The etch step (*Si)GeHF2 + HF(g) → *SiH + GeHF3(g) (HF breaking the last Ge-Si back bond) on Si(111), with one H on each top Si atom (1.15 nm² cell) was studied in transition-state theory on rev-vdW-DF2//r2SCAN+rVV10 (remark: r2SCAN+rVV10 missed its lab check on barriers), where its log base 10 of the number of barrier crossings per second per open site from the gas at 25 °C and 1 Torr equals -20.6, its log base 10 of the number of barrier crossings per second per open site from the gas at 250 °C and 1 Torr equals -10.7, its log base 10 of the number of barrier crossings per second per open site from the gas at 600 °C and 1 Torr equals -5.3, its log10 of the rate constant in s⁻¹ for passage from the adsorbed state through the TS at 25 °C equals -16.2, its log10 of the rate constant in s⁻¹ for passage from the adsorbed state through the TS at 250 °C equals -4.2 and its log10 of the rate constant in s⁻¹ for passage from the adsorbed state through the TS at 600 °C equals 2.2.
Within transition-state theory on RPBE//r2SCAN+rVV10, the etch step (*O)3Si(CH3) + H2O(g) → (*O)3Si(OH) + CH4(g) (H2O replacing CH3) on α-cristobalite SiO2(101) with 4.9 Si-CH3 per nm² (simulation box with 1.63 nm² in-plane area) (remark: r2SCAN+rVV10 missed its lab check on barriers) is found to have a log base 10 of the number of barrier crossings per second per open site from the gas at 25 °C and 1 Torr of -38.5, a log base 10 of the number of barrier crossings per second per open site from the gas at 250 °C and 1 Torr of -21.2 and a log base 10 of the number of barrier crossings per second per open site from the gas at 600 °C and 1 Torr of -11.9.
The reaction AsH3(g) → AsH2* + H* (dissociative adsorption) at the two atoms of one dimer (bare Si and bare Si) on clean Si(001)-2×1, with one Ge atom just under the site (2.36 nm² cell) was studied in transition-state theory on rev-vdW-DF2//r2SCAN+rVV10 (remark: r2SCAN+rVV10 missed its lab check on barriers), where its decadic logarithm of the rate per available site in 1/s, from the gas phase over the barrier, at 1 Torr and 400 °C equals 4.3, its decadic logarithm of the rate per available site in 1/s, from the gas phase over the barrier, at 1 Torr and 600 °C equals 4.0, its decadic logarithm of the rate per available site in 1/s, from the gas phase over the barrier, at 1 Torr and 800 °C equals 3.7, its decadic logarithm of the rate per available site in 1/s, from the gas phase over the barrier, at 1 Torr and 1000 °C equals 3.6, its common logarithm of the rate constant in s⁻¹ for the adsorbed reactant to cross the barrier at 400 °C equals 8.9 and its common logarithm of the rate constant in s⁻¹ for the adsorbed reactant to cross the barrier at 600 °C equals 9.8.